## a-Al2O3 slab with 7.2 surface OH per nm², reaction MoCl5 → MoCl4* + Cl* at a full inhibitor layer of 1-octanethiol (bound by OctSH + OH* → C8H17S* + H2O; 4.5 per nm²), 1.11 nm² supercell
r2SCAN+rVV10 results
remark: not checked against measurements; from a constrained structure, not a true saddle; one patch of a glass that a learned potential made; the slab has a lower form
apparent barrier (transition state vs. separated reactants): 2.31 eV
activation energy E_a referenced to the adsorbed state: 2.83 eV
transition-state destabilization by the inhibitor (positive if raised), inhibited minus uninhibited surface at their respective best sites: 4.07 eV

## C in place of O near the interface of amorphous SiO2 atop amorphous InGaZnO4 in model 2, a-InGaZnO4 side of interface 1, d = 2.0 Å
HISS results
remark: one site in one model; a metastable level in HSE06; the glass itself may hold the carrier; a nearby site is lower; a lower state of another sort isn't counted; includes a wider rearrangement of the stack; an unsure charge correction; the same calculation in HSE06 missed its lab check
(+3/+2) charge transition level above the a-InGaZnO4 VBM: 3.30 eV

## gaseous InH(NMe3), name: hydrido(trimethylamine)indium
CCSD(T)//ωB97X-D3(BJ) results
remark: not checked against measurements; the ion is at best metastable
anion VDE (anion is a weakly bound complex of fragments): 0.35 eV

## NH2NH* → NH2N* + H* on Ir(111)
harmonic transition-state theory on r2SCAN+rVV10//rev-vdW-DF2 results
remark: the same calculation in rev-vdW-DF2 missed its lab check on barriers
log10 k_fwd (s⁻¹) at 200 °C: 1.1
log10 k_fwd (s⁻¹) at 300 °C: 3.3
log10 k_fwd (s⁻¹) at 400 °C: 4.8
300 °C reverse rate constant per site at unit coverages, log10(k/s⁻¹): 3.0